DFT results

ωB97X-D3(BJ) run on reactant complex (RC) for the ligand-exchange reaction GaH2F + BH3 → GaH3 + BH2F in the gas phase, singlet spin state finished: B–F distance (bond formed in the reaction) = 3.29 Å, B–F Mayer BO (bond made in the reaction) = 0.00